Simulation summary

At the DFT-PBEsol level, the (010) facet of double perovskite Y$_2$CoMnO$_6$ (slab thickness = 5.6 Å) shows a work function of 4.91 eV.
According to r2SCAN+SOC, neutral nitrogen at an interstitial site in ordered Ba$_{0.5}$Ca$_{0.5}$ (R$\bar{3}$m) (32-site supercell) has a density of states within about 0.4 eV of the Fermi level of 1.336 states/eV per atom.
According to DFT-r2SCAN, neutral tungsten on the cobalt site (site 1 of 4) in Nb$_2$WCo$_9$ (P4/mmm) (48-site supercell) has a mean outward shift of the defect site's first shell of neighbours of 0.059 Å and a largest shift of a host atom of 0.083 Å.
At the DFT-HSE06 level, neutral indium on the tellurium site in In$_2$STe$_2$ (Fdd2) (30-atom simulation cell, with respect to the elemental phases) (remark: doubtful: it includes the strain energy of another functional's geometry) shows a defect formation energy of 1.90 eV.
According to vdW-DF-cx, hexagonal tantalum diboride has a density of states within about 0.4 eV of the Fermi level of 0.333 states/eV per atom.
At the DFT-PBEsol level, the (100) surface of Ni5O8 (C2/m) (13.5 Å film) (remark: not the ground state) shows a surface energy of 0.61 J/m².
At the DFT-PBEsol level, La2Pt4AlGe3 (P-4m2) shows a density of states within about 0.4 eV of the Fermi level of 0.570 states/eV per atom.
According to rVV10, P substituting for S (site 5 of 8) in TiSnPt2S8 (P3m1) (1 in 32) (remark: doubtful) has a net spin moment of the cell of 0.115 μB and a largest spin moment on one atom of 0.020 μB.
According to r2SCAN+rVV10, tungsten-site arsenic in Ba$_3$W$_2$O$_9$ (R$\bar{3}$c) (1 in every 4 substituted) has a net spin moment of the cell of 1 μB and a largest spin moment on one atom of 0.167 μB.
According to r2SCAN+SOC, tantalum-site zirconium (site 1 of 4) in Ta$_{15}$W (Pm$\bar{3}$m) (1 in every 30 substituted) has a substitution energy of 0.48 eV.
According to HISS+SOC, the (110) facet of ScPtPdIn (F$\bar{4}$3m) (slab thickness = 6.9 Å) has a density of states within about 0.2 eV of the Fermi level of 0.372 states/eV per atom.
According to DFT-HSE06, a neutral gallium self-interstitial in Sr$_2$IrCu$_3$Ga$_4$ (P$\bar{4}$m2) (30-site supercell) has a density of states within about 0.4 eV of the Fermi level of 0.338 states/eV per atom.
At the DFT-HSE06 level, a neutral missing nitrogen atom in KAg$_3$CdC$_6$N$_6$ (P312) (34-site supercell) shows a calculated gap between filled and empty levels of 1.631 eV, a net spin moment of the cell of 1 μB and a largest spin moment on one atom of 0.609 μB.
At the WC level, MoCo3Si4 (R3) shows a density of states within about 0.4 eV of the Fermi level of 0.753 states/eV per atom.
At the DFT-PBEsol level, the (10-10) surface of YbPdPb (P-62m) (13.5 Å film) shows a surface energy of 1.04 J/m².
According to DFT-r2SCAN, the (100) surface of ScRu4Sn3 (I4/mmm) (9.0 Å film) has a mean distance to the nearest neighbour of 2.682 Å, a distance between the film's outermost nuclei of 7.170 Å and a shortest distance between two atoms of 2.605 Å.